triclinic Ni3MnO6 [P-1, triclinic] | r2SCANh | ΔEf -1.5 eV per atom